| formula | symmetry | case | functional | remark | result |
|---|---|---|---|---|---|
| TiPt2NiSi4 | Pm | - | rSCAN | doubtful: the average over energy may be far from the value at the Fermi level itself, and can even change the other way | density of states N(E) averaged over approximately E$_{F}$ ± 0.4 eV 0.475 states/eV per atom |
| InNiCuAg | P4/mmm, No. 123 | (1,1) superlattice | PBE | - | density of states N(E) averaged over approximately E$_{F}$ ± 0.4 eV 0.485 states/eV per atom |
| Ta2AsP | Imm2 | - | PET-OMat-S (machine-learned potential) | - | compression modulus 190 GPa |
| zinc indium sulfide (ZnIn$_{2}$S$_{4}$) | - | sheet, 2L, θ = 0°, S aligned over a deeper S atom | PBE+D3(BJ) | - | a-axis length 3.878 Å; avg. NN distance r$_{NN}$ 2.439 Å; vertical distance between the top and bottom atoms 21.72 Å; centre-to-centre interlayer spacing 12.24 Å |